First-principles data

At the DFT-r2SCAN level, an O atom (bonded to 1 Ga and 2 Zn; 2.77 Å from the defect) at an O vacancy (charge +2; the missing O was bonded to 2 Ga and 1 Zn; nearest metals Ga at 2.1 Å, Zn at 2.2 Å, Ga at 2.6 Å, Zn at 3.0 Å and In at 3.2 Å) in a-InGaZnO4 (remark: such values missed their lab check; a learned potential made the glass) shows a ¹⁷O quadrupolar coupling constant C_Q of 5.59 MHz and an asymmetry parameter η of the electric field gradient tensor of 0.35.